Simulation summary

When the reaction Hf(NMe2)4 → C8H23HfN4* + H* (by C-H scission; Hf(NMe2)4 = tetrakis(dimethylamido)hafnium) at a full inhibitor layer of chlorotrimethylsilane (bound by SiMe3Cl → SiC3H8Cl* + ½ H2; 1.9 per nm²) on clean Ru(0001) surface (1.57 nm² cell) is calculated with r²SCAN+rVV10 (remark: an unconfirmed saddle; other bonds change too; the inhibitors move aside, over an unknown barrier), the atoms-in-molecules (AIM) charge of the reacting Ru atom at the transition state is 0.08 e, the atoms-in-molecules (AIM) charge of the reacting C atom at the transition state is 0.17 e and the atoms-in-molecules (AIM) charge of the reacting H atom at the transition state is -0.05 e.
When the reaction B(CH3)3(g) → B(CH3)2* + CH3* (dissociative adsorption) at the two atoms of one dimer (bare Ge and bare Ge) on otherwise H-covered Ge(001)-2×1 (2.56 nm² cell) is calculated with HSE06-D3(BJ)//r²SCAN+rVV10 (remark: not checked against measurements), the energy of adsorption before reaction, with negative values for bound states is -0.50 eV and the energy change on going from the separated reactants to the product is -1.46 eV.